Computed values

When Ni on Zn's site in MgZnSe2 (P-4m2) (an ordered alloy, with the pure elements as reservoirs) is calculated with rev-vdW-DF2 with HSE06 band edges (remark: not checked against measurements), the formation energy with the Fermi level at midgap is 1.89 eV and the energetically most favorable charge state, Fermi level halfway between VBM and CBM is 0.00 e.